- initially unpassivated copper (100) surface with bromine adsorbed to an areal density of 1.0 atoms/nm², in-plane supercell area: 1.01 nm2: r2SCAN+rVV10 (remark: from a provisional projection) initial-state average ICOHP of the back bonds to Cu left unbroken, for surface Cu that gains 1 added Br neighbors -0.91 eV, mean ICOHP per intact Cu–Cu back bond in the modified surface, surface Cu carrying 1 added Br -0.85 eV